According to r²SCAN+U, KCrVO6 in P21 has a formation energy of -2.0 eV/atom. At the r2SCAN level, Gd2Th5O13 in P1 shows a largest atomic moment of 6.87 μB, a magnetisation of 0.00 T and a lead of parallel spins over the best other order of -1 meV per magnetic atom. According to r²SCAN+U, triclinic cobalt tetrafluoride (CoF₄) in P1̄, no. 2 has a density of 3.81 g/cm³. According to r²SCAN+U+rVV10, orthorhombic Co₂Sr₃O₅Cl₂ in Immm, no. 71 has a calculated band gap of 1.4 eV. According to r²SCAN+rVV10, monoclinic PdI₂Br in C2/c, no. 15 has a formation energy of -0.2 eV/atom. According to r2SCAN, monoclinic RuVO₄ (ruthenium vanadium oxide) in Cc, no. 9 has a calculated band gap of 0.0 eV. According to r2SCAN, tetragonal OsUPN in P4/nmm, no. 129 has a density of 12.66 g/cm³, an energy above competing phases of -25 meV/atom, a cohesive energy of 6.58 eV/atom and a states at Fermi level of 0.57 per eV per atom. According to HSE06, Ag2VO4 in P-1 has a calculated least direct gap of 1.15 eV. At the r2SCAN level, tetragonal In₂RaPo₄ in I422, no. 97 shows a volume of 43 Å³/atom. According to r²SCAN+rVV10, hexagonal aluminum arsenite (AlAsO₃) in P6₃22, no. 182 has a volume of 12 Å³/atom. At the r2SCAN level, Mn3Fe2Ga in I41md shows a density of 7.14 g/cm³, a cohesive energy of 3.69 eV/atom and a states at Fermi level of 0.50 per eV per atom. According to r2SCAN, tetragonal Na₂CoH₅ (sodium cobalt hydride) in I4mm, no. 107 has a formation energy of -0.1 eV/atom.